## YRhO3 in Pnma, (012) surface
r²SCAN results
specific surface energy: 2.11 J/m2

## (11-23) C12Mo5Zr7 surface in P-62m
r²SCAN results
specific surface energy: 2.40 J/m2

## (100) CaLa2O6Zr surface in P21
r²SCAN results
specific surface energy: 1.16 J/m2

## (001) La8MoO32PtTa6 surface in P1
r²SCAN results
remark: may be polar
specific surface energy: 1.10 J/m2